First-principles data

Compound	Space group	System	observed	Theory	Remark	Result
ordered AlP0.5As0.5	P21/m	-	-	HSEsol	-	electron band mass 0.23 m_e
(010) TiMo11 surface	Cmmm	6.6 Å thick layer	-	MACE-MPA-0 (machine-learned potential)	-	surface formation energy 2.88 J m⁻²
antiperovskite Cr3NAs	-	-	-	PBEsol	doubtful	bulk modulus B 214 GPa
Na2FeSe2	Ibam	-	-	PBEsol	not the ground state	maximum site-projected spin moment 3.192 Bohr magnetons
SrCuSi3	I4mm	neutral Sr vacancy, 25-atom cell	-	PBEsol	-	electronic DOS in a window of about ±0.4 eV centered on the Fermi energy 0.286 states/eV per atom
rock-salt PbTe	Fm-3m	(110) surface, 13.7 Å film	PbTe (Fm-3m): ionisation energy 5 eV (photoemission threshold)	r2SCAN+rVV10	-	VBM depth below vacuum 4.95 eV
ScNi2B2C (scandium nickel borocarbide)	I4/mmm	(100) face, 6.7 Å thick layer	-	HSE06	-	electronic DOS in a window of about ±0.2 eV centered on the Fermi energy 0.369 states/eV per atom
(001) Ba2VS4 surface	I4/mmm	15.6 Å thick layer	-	r2SCAN	-	average nearest-neighbour interatomic distance 2.628 Å; height difference between the highest and lowest nuclei in the film 13.06 Å; separation of the closest pair of atoms 2.326 Å